Within r²SCAN, Ti2SrBa2O7 (I4/mmm) is found to have an absolute value of the nuclear quadrupole coupling constant of strontium of 4.29 MHz, a highest nuclear quadrupole resonance frequency of strontium of 0.714 MHz, a Ti-site Vzz of -2.48 ×10²¹ V/m², a Ti quadrupolar asymmetry parameter ηQ of 0.00, an absolute value of the nuclear quadrupole coupling constant of titanium of 14.8 MHz and a highest nuclear quadrupole resonance frequency of titanium of 3.18 MHz.
TaMnMg2O6 (P1) was studied in r2SCAN+U, where its absolute value of the nuclear quadrupole coupling constant of tantalum equals 1577 MHz and its highest nuclear quadrupole resonance frequency of tantalum equals 337 MHz.